With GGA-PBEsol, we obtain for an isolated S adatom on Cu(111) (remark: the same calculation in r2SCAN+rVV10 missed its lab check on barriers) an Ed (hopping, easiest direction) of 0.163 eV.